Calculated properties

A Ga dopant on a Ca site (Ga(Ca)) (6-fold site) in Ca₅Ir₃O₁₂ (No. 189) (1 out of 10) was studied in DFT (PBEsol), where its substitution energy equals 3.9 eV.

Within HSE12s, the (10-10) surface of Ti6In2N (P-3m1) (10.2 Å film) (remark: doubtful: it includes the strain energy of another functional's geometry) is found to have a surface energy per unit area of 1.7 J m⁻².